Simulation summary

CaO8Ti2W (C2/m, no. 12), (100) surface, 7.0 Å thick film
functional: HISS
CBM depth below vacuum: 3.90 eV

CdHgS2 (Pmc21, no. 26), (010) surface, 21.5 Å thick film
functional: DFT-PBEsol
CBM depth below vacuum: 5.20 eV